Calculated properties

We ran r2SCAN+SOC on positive charge carriers (holes) in caesium lead fluoride (space group R3c) and found that its S (900 K, doping 1e+18 cm⁻³) is 602 μV/K, its S (900 K, doping 1e+19 cm⁻³) is 404 μV/K, its S (900 K, doping 1e+20 cm⁻³) is 216 μV/K and its S (900 K, doping 1e+21 cm⁻³) is 90 μV/K.

When electrons in YScO3 (space group Ibca) is calculated with r2SCAN+SOC, the S (900 K, doping 1e+18 cm⁻³) is -664 μV/K, the S (900 K, doping 1e+19 cm⁻³) is -467 μV/K, the S (900 K, doping 1e+20 cm⁻³) is -276 μV/K and the S (900 K, doping 1e+21 cm⁻³) is -123 μV/K.